Q: What does r2SCAN give for Pt2FePd5 (I4/mmm) (remark: doubtful)?
A: The energy relative to the composition-weighted average of PtPd3 and PtFe3 in their Pm-3m forms is -68.75 meV per atom.